Simulation summary

| formula | space group | system | theory | remark | result |
|---|---|---|---|---|---|
| monoclinic V5Se2S2 | No. 12 | +3.6% biaxial strain in the (001) plane, other dimensions held | TASK | - | electronic density of states near the Fermi level (within about 0.2 eV) 0.696 states/eV per atom |
| cubic Pu-Bi compound PuBi | No. 225 | - | LDA | - | electronic density of states near the Fermi level (within about 0.2 eV) 4.998 states/eV per atom; mean Fermi speed 0.621 10⁵ m/s; spin polarization near the Fermi level 96.15 %; G_Hill 29.86 GPa; E_VRH 77.13 GPa; elastic tensor component C11 174.8 GPa |
| NbZr2C2 | Immm | - | AM05 | - | electronic density of states near the Fermi level (within about 0.2 eV) 0.500 states/eV per atom |
| Ti4IrAu | P4/mmm | - | HSE06 | doubtful: the average over energy may be far from the value at the Fermi level itself, and can even change the other way | electronic density of states near the Fermi level (within about 0.2 eV) 0.318 states/eV per atom |